| compound | symmetry | method | remark | result |
|---|---|---|---|---|
| Pb2ThF8 | C2/m | r2SCAN+rVV10 | - | electron band mass 0.96 m₀ |
| ordered SrIn0.5Ga1.5 | Cm | r²SCAN | - | mean Sr Bader volume 20.4 Å3; mean In Bader volume 30.5 Å3; mean Ga Bader volume 26.4 Å3 |
| CuMg2O3 | Immm | r2SCAN+U | - | mean Cu Bader volume 8.8 Å3; mean Mg Bader volume 4.4 Å3; mean O Bader volume 12.8 Å3 |
| MnPd4Al3 | R-3m | r²SCAN | - | unscreened Drude plasma energy 6.48 eV; minimum unscreened plasma energy over polarizations 5.50 eV; lowest-energy plasmon 17.20 eV; LSPR quality factor −ε′/ε″ (λ = 633 nm) 0.79; absorptance averaged over the solar spectrum in the opaque limit 31 %; light transmittance τ_v of a 10 nm layer 46 % |
| Hf2RuPdBi2 | I-42d | r2SCAN + spin-orbit coupling | - | hole-band spin splitting 6 meV; valence-band spin-splitting constant 0.19 eV Å; spin splitting of the conduction band 0.00 meV; spin-splitting coefficient α_CB 0.05 eV Å |
| Ca7Pt4Sn13 | P4/m | r²SCAN | - | electronic density of states N(E_F) with SO coupling 0.39 per eV per atom |
| Nb8Pd | I4/mmm | r²SCAN | - | real part of the relative permittivity at 633 nm -10; imaginary dielectric function ε_2(633 nm) 25 |
| NaTbSeS | R3m | HSE | 4f levels left out | calculated VBM–CBM gap 2.80 eV |